Calculated properties

compound; space group; system; theory; result
CoMn₂S₂O₄; Cm, #8; -1.6% [010] uniaxial strain; rVV10; "near-Fermi-level density of states (DOS, window half-width ≈ 0.2 eV) 0.406 states/eV per atom; spin polarization ratio near the Fermi energy 77.57 %; largest local magnetic moment (spin contribution) 2.573 μB; strain energy 0.793 meV/atom; uniaxial stress (tension positive) -1.804 GPa"
CuAg₇; R3̄m, #166; (0001)-plane biaxial strain: -2%; PBEsol; "near-Fermi-level density of states (DOS, window half-width ≈ 0.2 eV) 0.260 states/eV per atom; ⟨σ∥⟩ (tension positive) -4.692 GPa"
Sc₄O₃; I4/mmm, #139; same cell size and shape as Y₄O₃; revTPSS; near-Fermi-level density of states (DOS, window half-width ≈ 0.2 eV) 0.800 states/eV per atom
ordered Ge₀.₁₂₅Si₀.₈₇₅; R3̄m, #166; -; PBEsol; near-Fermi-level density of states (DOS, window half-width ≈ 0.2 eV) 0.444 states/eV per atom
Al₂Cu₄Ru; I4mm, #107; -; BEEF-vdW; near-Fermi-level density of states (DOS, window half-width ≈ 0.2 eV) 0.794 states/eV per atom
PtTaSe₂Te₂; P3̄m1, #164; -; PBEsol+SOC; near-Fermi-level density of states (DOS, window half-width ≈ 0.2 eV) 0.452 states/eV per atom
Cr₅Ta₃; Cmmm, #65; +3% [010] uniaxial strain; OFR2; "near-Fermi-level density of states (DOS, window half-width ≈ 0.2 eV) 0.688 states/eV per atom; strain energy 7.150 meV/atom; uniaxial stress (tension positive) 5.767 GPa"
Ni₂W; I4/mmm, #139; same cell size and shape as NbNi₂; PBEsol; "near-Fermi-level density of states (DOS, window half-width ≈ 0.2 eV) 0.665 states/eV per atom; mean Fermi speed 1.702 10⁵ m/s; C11 219.9 GPa; C12 240.2 GPa; C13 145.3 GPa; C33 414.4 GPa"
Sn₄Au₃CuLa₂; P4̄m2, #115; -; vdW-DF3-opt1; near-Fermi-level density of states (DOS, window half-width ≈ 0.2 eV) 0.384 states/eV per atom
Al₂Pt₃Cu₃Ni₂; Pm, #6; -; r2SCAN; "near-Fermi-level density of states (DOS, window half-width ≈ 0.2 eV) 0.526 states/eV per atom; spin polarization ratio near the Fermi energy -27.61 %; largest local magnetic moment (spin contribution) 0.807 μB"
NpCuPO; P4/nmm; -; BLYP+U; "near-Fermi-level density of states (DOS, window half-width ≈ 0.2 eV) 0.774 states/eV per atom; spin polarization ratio near the Fermi energy 76.35 %; largest local magnetic moment (spin contribution) 3.531 μB"
Al₄PtSc₂Ge₂; I4/mmm, #139; -; WC; near-Fermi-level density of states (DOS, window half-width ≈ 0.2 eV) 0.405 states/eV per atom
RhSbTe; Pmn21; -; r2SCAN; near-Fermi-level density of states (DOS, window half-width ≈ 0.2 eV) 0.141 states/eV per atom
ordered Hf₀.₅Zr₀.₅Fe₂; F4̄3m, #216; -1% [001] uniaxial strain; LDA; "near-Fermi-level density of states (DOS, window half-width ≈ 0.2 eV) 1.383 states/eV per atom; spin polarization ratio near the Fermi energy -22.85 %; largest local magnetic moment (spin contribution) 1.098 μB"
CrZr2NbN4; C2/m; -; OFR2; "near-Fermi-level density of states (DOS, window half-width ≈ 0.2 eV) 0.403 states/eV per atom; spin polarization ratio near the Fermi energy 10.36 %; largest local magnetic moment (spin contribution) 2.378 μB"
Mo₄Nb; C2/m, #12; -; TM; near-Fermi-level density of states (DOS, window half-width ≈ 0.2 eV) 0.527 states/eV per atom